TiN(111), with a full layer of NH in the places of the next N versus amorphous HfO2 with 6.7 OH per nm², initial uptake of MoO2Cl2 with no inhibitor, P_prec = 10 Pa by transition-state theory on optB88-vdW//r2SCAN+rVV10 (no better than guessing on published processes) (remark: r2SCAN+rVV10 missed its lab check on sticking probabilities; first steps on ideal surfaces, not a film's selectivity; one patch of a glass that a learned potential made; the limits are for a further step that takes 1 s or no time; this approach missed its lab check on selectivity) → lower limit of log10 of the uptake rate on NH-covered TiN over that on HfO2 (250 °C) -6.3, lower limit of log10 of the uptake rate on NH-covered TiN over that on HfO2 (400 °C) -5.9, lower limit of log10 of the uptake rate on NH-covered TiN over that on HfO2 (550 °C) -5.5, upper limit of log10 of the uptake rate on NH-covered TiN over that on HfO2 (250 °C) -2.3, upper limit of log10 of the uptake rate on NH-covered TiN over that on HfO2 (400 °C) -2.6, upper limit of log10 of the uptake rate on NH-covered TiN over that on HfO2 (550 °C) -2.8